Hf2ZrSe4Te2 (Cm, no. 8), two-dimensional crystal, 2 layers thick by HSE06+D3 => theoretical band gap 0.48 eV
ordered Cd0.8Zn0.2Te (Cm, no. 8) by rev-vdW-DF2 => theoretical band gap 0.59 eV [experimental value: Cd0.8Zn0.2Te (alloy, F-43m): optical gap = 1.57 eV (300 K, transmission cut-on energy, optical transmission)]
(010)-oriented ScZrCoSi2 surface (C2/m, no. 12), 7.7 Å thick by HSE => theoretical band gap 0.00 eV
SrMgAu5 (I-4m2, no. 119) by HSE => theoretical band gap 0.00 eV
ScPt2Zn2Ga2 (R-3m), (0001) surface, 13.8 Å film by HSE => theoretical band gap 0.00 eV
(11-20)-oriented KMnVF6 surface (P312, no. 149), 5.5 Å thick by PBEsol+DMFT => theoretical band gap 3.08 eV
HfMoSn2Se8 (C2/m, no. 12) by GGA-PBEsol (remark: not the ground state) => theoretical band gap 0.00 eV
Rb6Na2Au4BiSb3 (Cm) by HSE => theoretical band gap 1.25 eV
(101)-oriented MgGa2Te4 surface (I-42m, no. 121), 21.4 Å thick by r2SCAN+rVV10 => theoretical band gap 1.19 eV
YCu4 (I4/mmm) by HSE => theoretical band gap 0.00 eV
(001)-oriented RbAuCdS2 surface (Pcca, no. 54), 3.5 Å thick by HSE => theoretical band gap 2.62 eV [experimental value: bulk RbAuCdS2 (orthorhombic): band gap = 2.81 eV]
W6Si3CN2 (P2, no. 3) by HSE => theoretical band gap 0.00 eV